Computed values

## hafnium zirconium niobium oxide HfZrNb2O8 (P2/m, monoclinic)
MACE-MPA-0 (machine-learned potential) results
lowest zone-center optical phonon frequency (negative if imaginary): -164.0 cm-1

## ZrNbFe2 (Amm2)
rSCAN results
electronic DOS in a window of about ±0.2 eV centered on the Fermi energy: 1.017 states/eV per atom
average Fermi velocity: 2.475 10⁵ m/s

## cadmium zinc gallium oxide CdZnGa4O8 (F-43m, cubic)
MACE-MPA-0 (machine-learned potential) results
B_0: 158 GPa

## CoPdGeSi (Pm)
PET-OMat-S (machine-learned potential) results
mean atomic volume: 14.2 A^3/atom